Computed values

crystal & space group & functional & remark & result \\
\hline
Ta4W3C4 & I4/mmm & PBE & - & atomic volume 12.7 Å³ per atom \\
NiAuAl3 & P3m1 & r²SCAN & - & atomic volume 15.3 Å³ per atom \\
BaPb(BO3)2 & R-3 & HSE06 & - & computed energy gap 3.64 eV \\
MnU2O2Te2 & P-4m2 & r2SCAN+rVV10 & - & atomic volume 22.1 Å³ per atom \\
Ba3Fe3O7 & P4/mmm & r2SCAN+U & - & atomic volume 14.8 Å³ per atom \\
CoGaS2Cl & C222 & r²SCAN & - & current spin polarization P (maximized over direction) 0.0 %; max. AM spin splitting 0.00 eV; mean altermagnetic band splitting 0.000 eV; stabilization energy of the best altermagnetic state over the best non-altermagnetic state -3.2 meV per magnetic atom \\
Mn3RhPt4 & Cmmm & r²SCAN & - & heat of formation -0.58 eV per atom \\
NaBiSeS & Cc & HSE06+D3 & - & net spin moment 0.00 μB per atom \\
Li2FeC & P6/mmm & r²SCAN & - & atomic volume 11.9 Å³ per atom \\
BiIrSe & Pca21 & r2SCAN+rVV10 & - & heat of formation -0.32 eV per atom \\
Ti2MnSi2 & Immm & r²SCAN & - & atomic volume 14.5 Å³ per atom \\
KMnF4 & P2/c & r2SCAN+rVV10 & - & heat of formation -2.98 eV per atom \\
CsCr2F6 & P212121 & a learned potential, on a structure that the potential relaxed and DFT didn't & - & MLIP-relaxed volume (no DFT relaxation) 17.48 Å³ per atom; MLFF formation energy E_form of the MLFF-optimised structure without DFT re-optimisation -2.898 eV per atom; MLP-predicted formation energy with respect to competing phases for a structure relaxed by the MLP only, without DFT 31 meV/atom \\
Ba2AuN & Cmcm & r2SCAN+rVV10 & - & density ρ 7.53 g/cc; signed distance to the hull of all other phases (positive above) 31 meV/atom; cohesive energy 3.96 eV per atom; Fermi-level density of states 0.12 per eV per atom \\
PbMgGe2O6 & C2/m & r2SCAN+rVV10 & - & atomic volume 13.0 Å³ per atom \\
PtSnS & Pca21 & r2SCAN+rVV10 & - & shear elastic modulus 69 GPa; E 177 GPa \\
ZrTi6Ta & P-6m2 & r²SCAN & - & net spin moment 0.00 μB per atom \\
LiHoS2 & R-3m & r²SCAN & 4f moments left out & net spin moment 0.00 μB per atom \\
W3Ir & Pm-3n & r²SCAN & - & atomic volume 15.5 Å³ per atom \\
LiGdRh4B4 & F222 & r²SCAN & - & maximum on-site magnetic moment 7.03 μB; saturation magnetic polarisation J_s 0.00 T; absolute DOS spin polarization at E_F 0.0 %; ferromagnetic stabilization energy relative to the lowest competing magnetic order -4 meV per magnetic atom \\
MgGaCrS4 & Imma & r²SCAN & - & heat of formation -1.14 eV per atom \\
NiVO4 & C2/c & r²SCAN & - & atomic volume 11.0 Å³ per atom \\
In2CrTe4 & C2 & r2SCAN+rVV10 & - & density ρ 5.58 g/cc; signed distance to the hull of all other phases (positive above) 111 meV/atom; cohesive energy 3.05 eV per atom \\
HgTa2S6 & C2/m & r²SCAN & - & net spin moment 0.00 μB per atom \\